## GeBi3SbS7 (P3m1)
DFT-LDA results
mean electron effective mass: 0.21 m_e

## tetragonal Ti$_{3}$PbBa$_{2}$O$_{9}$ (P4/mmm), at 5 GPa
LAK results
remark: doubtful
hole mass (harmonic mean over directions): 1.572 m_e

## cubic zirconium mononitride (Fm$\bar{3}$m), on the lattice of TiN
vdW-DF-cx results
density of states within about 0.2 eV of the Fermi level: 0.256 states/eV per atom
mean Fermi velocity: 12.39 10⁵ m/s
shear modulus (Hill average): 255.0 GPa
Young's modulus (Hill average): 675.7 GPa
elastic constant C11: 1465 GPa
elastic constant C12: 231.6 GPa
expt.: unstrained ZrN (NaCl type, Fm-3m): shear modulus = 159 GPa; unstrained ZrN (fcc, Fm-3m): Young's modulus = 510 GPa

## tetragonal InKClBr (P4mm)
HSE06@PBE results
calculated band gap: 3.3 eV

## rhombohedral palladium monotelluride (R$\bar{3}$m), on the lattice of PtTe
rev-vdW-DF2 results
density of states within about 0.2 eV of the Fermi level: 0.522 states/eV per atom
mean Fermi velocity: 7.331 10⁵ m/s

## CdAgPO4 (Cmcm), -1% biaxial strain in the (001) plane
DFT (PBEsol) results
longest distance from P to its first shell of neighbours: 1.575 Å
strain normal to the (001) plane: 1.094 %

## MnNi (Amm2), +3% uniaxial strain along [010]
r2SCAN meta-GGA results
remark: doubtful: the average over energy may be far from the value at the Fermi level itself, and can even change the other way
density of states within about 0.4 eV of the Fermi level: 0.788 states/eV per atom

## AlAs$_{2}$GaIn$_{4}$Sb$_{4}$ (Cm)
DFT (PBEsol) results
volume: 30 Å³/atom

## GaInSe$_{2}$, free-standing 2D crystal
r²SCAN+D4 results
remark: doubtful
electron affinity: 4.3 eV

## monoclinic PdPt$_{3}$Ge$_{2}$Si$_{2}$ (Pm), at 2 GPa
PW91 results
density of states within about 0.2 eV of the Fermi level: 0.257 states/eV per atom

## tetragonal HgCd$_{2}$S$_{3}$ (I$\bar{4}$m2), +2% biaxial strain in the (001) plane
DFT (PBEsol) results
calculated band gap: 0.3 eV

## MgCd2ZnO4 (Amm2), -2.4% biaxial strain in the (001) plane
DFT (PBE) results
calculated smallest direct gap: 0.410 eV

## rhombohedral GaScN$_{2}$ (R$\bar{3}$m), +1.5% uniaxial strain along [0001]
DFT (PBEsol) results
mean electron effective mass: 0.50 m_e

## monoclinic InScSe$_{3}$ (Cm)
r²SCAN+rVV10 results
hole mass (harmonic mean over directions): 0.470 m_e

## rhombohedral CoRh (R$\bar{3}$m), at 12 GPa
PBE+rVV10L results
calculated band gap: 0.0 eV

## alpha-cobalt metal (P6$_{3}$/mmc)
DFT-LDA results
remark: doubtful
mean Fermi velocity: 3.518 10⁵ m/s